First-principles data

| Compound | Symmetry | System | Method | Transition level above valence band (+1/0) [eV] | Transition level below conduction band (+1/0) [eV] |
|---|---|---|---|---|---|
| ordered Ga0.25Al0.75P | P-43m | silicon incorporated on the aluminum sublattice | HSE | 2.15 | 0.16 |